Simulation summary

HfPd2Ag (P4/mmm), Zr substituting for Hf, 1 in 8 / hybrid DFT (HSE06) / substitutional energy: 0.11 eV
delta-tungsten carbide, Se_C, on 1 of 18 sublattice sites / hybrid DFT (HSE06) (remark: doubtful: it includes the strain energy of another functional's geometry) / substitutional energy: 3.49 eV
SrCu (P63/mmc), Pd substituting for Cu (site 2 of 2), 1 in 16 / rev-vdW-DF2 (remark: doubtful: it includes the strain energy of another functional's geometry) / substitutional energy: -0.86 eV
trigonal HfSTe (No. 164), Bi_Te, on 1 of 8 sublattice sites / rVV10 (remark: doubtful) / substitutional energy: 1.43 eV
tetragonal Pd₅AgSi (No. 123), Ni_Pd (12-fold site), on 1 of 20 sublattice sites / TM (remark: doubtful: it includes the strain energy of another functional's geometry) / substitutional energy: 0.77 eV
trigonal TaMoC₂ (No. 143), Zr_Ta (site 1 of 3), on 1 of 9 sublattice sites / DFT (r2SCAN) / substitutional energy: 0.56 eV
monoclinic YAg₅Al₇ (No. 5), Ga_Al (next to 6 Ag, 7 Al and 1 Y), on 1 of 14 sublattice sites / hybrid DFT (HSE06) / substitutional energy: -0.02 eV
InAlAsSb (R3m), Te substituting for Sb (next to 1 Al and 3 In), 1 in 8 / r2SCAN-L (remark: doubtful: it includes the strain energy of another functional's geometry) / substitutional energy: 0.06 eV
Pb4S3Se (Cmmm), As substituting for S (site 3 of 3), 1 in 12 / BEEF-vdW / substitutional energy: 1.86 eV
rhombohedral KRuO₃ (No. 166), Ir_Ru, on 1 of 8 sublattice sites / r2SCAN-L (remark: doubtful: it includes the strain energy of another functional's geometry) / substitutional energy: 1.59 eV
tetragonal MgAl₂Se₄ (No. 82), I_Se, on 1 of 20 sublattice sites / PET-OMat-S+D3(BJ) (machine-learned potential) / substitutional energy: 0.83 eV
monoclinic GeSiC₃ (No. 8), Sn_C (site 6 of 6), on 1 of 18 sublattice sites / hybrid DFT (HSE06) / substitutional energy: 0.74 eV
rhombohedral In₂Ga₃AlN₆ (No. 146), P_N (site 4 of 4), on 1 of 12 sublattice sites / DFT (r2SCAN) / substitutional energy: 1.42 eV
trigonal Pd₂Si (palladium silicide) (No. 157), Au_Pd (4-fold site), on 1 of 18 sublattice sites / hybrid DFT (HSE06) / substitutional energy: 1.37 eV
triclinic Fe₁₀O₁₁ (No. 2), Co_Fe (site 3 of 5), on 1 of 20 sublattice sites / DFT (r2SCAN) (remark: not the ground state) / substitutional energy: 0.44 eV
body-centered cubic tungsten, Sn_W, on 1 of 54 sublattice sites / hybrid DFT (HSE06) (remark: doubtful: it includes the strain energy of another functional's geometry) / substitutional energy: 1.38 eV
monoclinic La₈CoCu₂ (No. 12), Ni_Cu, on 1 of 6 sublattice sites / hybrid DFT (HSE06) / substitutional energy: -0.33 eV
cubic ordered Ba₀.₂₅Sr₀.₇₅O (No. 221), S_O (next to 6 Sr), on 1 of 16 sublattice sites / DFT (r2SCAN) (remark: doubtful) / substitutional energy: 1.65 eV
tetragonal ScTiPd₆ (No. 123), Ag_Pd (next to 8 Pd and 4 Ti), on 1 of 24 sublattice sites / DFT (PBEsol) (remark: doubtful) / substitutional energy: 0.48 eV
W2SeTe3, Cl substituting for Te (site 1 of 3) in a sheet, 1 in 18 / DFT (PBEsol) (remark: doubtful) / substitutional energy: 0.29 eV
MgAg2GeO4 (I-4), Au substituting for Mg, 1 in 4 / hybrid DFT (HSE06) / substitutional energy: 7.40 eV
tetragonal Mg₂La₃Ag (No. 123), Cu_Ag, on 1 of 4 sublattice sites / DFT (PBEsol) / substitutional energy: 0.40 eV
orthorhombic Ba₂CdSe₃ (No. 62), Bi_Cd, on 1 of 8 sublattice sites / DFT-LDA (remark: doubtful: it includes the strain energy of another functional's geometry) / substitutional energy: 2.26 eV
L12 NbRu₃, W_Nb, on 1 of 8 sublattice sites / DFT-LDA (remark: doubtful: it includes the strain energy of another functional's geometry) / substitutional energy: 0.22 eV
tetragonal La₃Ga₄Cl (No. 140), Se_Cl, on 1 of 4 sublattice sites / r2SCAN+rVV10 / substitutional energy: -0.07 eV
Bi4Ta2O11 (P-1), P substituting for O (site 4 of 11), 1 in 22 / DFT (r2SCAN) / substitutional energy: 5.60 eV
rhombohedral Ag₃NO₃Se (No. 161), Sn_Ag, on 1 of 12 sublattice sites / DFT (PBEsol) / substitutional energy: -0.24 eV
orthorhombic Ba₂HgSbBi (No. 36), Ge_Sb, on 1 of 6 sublattice sites / r2SCAN+rVV10 (remark: doubtful: it includes the strain energy of another functional's geometry) / substitutional energy: 1.52 eV
SrHOCl (P63mc), I substituting for Cl, 1 in 8 / DFT (PBEsol) / substitutional energy: 1.20 eV
tetragonal PtNiCu₂ (No. 139), Co_Ni, on 1 of 8 sublattice sites / vdW-DF-C09 (remark: doubtful: it includes the strain energy of another functional's geometry) / substitutional energy: 0.38 eV
orthorhombic RhIn₅ (No. 51), Pb_In (site 2 of 4), on 1 of 20 sublattice sites / DFT (PBEsol) / substitutional energy: 0.12 eV
hexagonal ScAuGa (No. 187), Si_Ga, on 1 of 12 sublattice sites / PET-OMAD-S (machine-learned potential) / substitutional energy: -0.17 eV